First-principles data

At the HSE06+D3 level, H1 N1 O1 Sn1 in Cmc21 shows a magnetization M of 0.00 μB/atom.

According to r²SCANh, rhombohedral BaTiO3 in R3m has a magnetization M of 0.00 μB/atom.